Computed values

With LAK on r2SCAN geometries, we obtain for an O atom (bonded to 1 In, 1 Ga and 1 Zn; 2.34 Å from the defect) at interstitial H (charge -1; as a hydroxyl; nearest metals Zn at 2.3 Å, In at 2.6 Å, In at 2.7 Å, In at 2.8 Å and Ga at 2.9 Å) in amorphous InGaZnO4 of low density (4.75 g/cm³) (remark: such values missed their lab check; a learned potential made the glass; metals trap two of the electrons, and in HSE06 such forms are almost never as stable as charge +1; includes a lasting rearrangement of the glass) a ¹⁷O quadrupole coupling constant (C_Q) of 3.52 MHz.